Within r2SCAN + spin-orbit coupling, Mo2SeS3 (space group P-6m2) is found to have a valence-band spin splitting of 0.00 meV and a spin splitting Δ_CB of 2 meV.
Within r2SCAN + spin-orbit coupling, Zn2GaV3O11 (space group P-1) is found to have a valence-band spin splitting of 0.00 meV, a spin-splitting coefficient α_VB of 0.00 eV Å, a spin splitting Δ_CB of 0.00 meV and a spin-splitting strength α in the conduction band of 0.00 eV Å.
Within r2SCAN + spin-orbit coupling, LaBS3 (space group C2/m) is found to have a valence-band spin splitting of 0.00 meV, a spin-splitting coefficient α_VB of 0.00 eV Å, a spin splitting Δ_CB of 0.00 meV and a spin-splitting strength α in the conduction band of 0.00 eV Å.
Within r2SCAN + spin-orbit coupling, CsRh5S8 (space group C2/m) is found to have a valence-band spin splitting of 0.00 meV, a spin-splitting coefficient α_VB of 0.00 eV Å, a spin splitting Δ_CB of 0.00 meV and a spin-splitting strength α in the conduction band of 0.00 eV Å.
Within r2SCAN + spin-orbit coupling, ScH2Cl (space group R-3m) is found to have a valence-band spin splitting of 0.00 meV, a spin-splitting coefficient α_VB of 0.00 eV Å, a spin splitting Δ_CB of 0.00 meV and a spin-splitting strength α in the conduction band of 0.00 eV Å.
Within r2SCAN + spin-orbit coupling, FeSi-type RuGe is found to have a valence-band spin splitting of 68 meV and a spin splitting Δ_CB of 72 meV.
Within r2SCAN + spin-orbit coupling, Sr4Nb2O9 (space group P1) is found to have a valence-band spin splitting of 0.00 meV and a spin splitting Δ_CB of 0.00 meV.
Th(HPO3)2 (space group P-3m1) was studied in r2SCAN + spin-orbit coupling, where its valence-band spin splitting equals 0.00 meV, its spin-splitting coefficient α_VB equals 0.00 eV Å, its spin splitting Δ_CB equals 0.00 meV and its spin-splitting strength α in the conduction band equals 0.00 eV Å.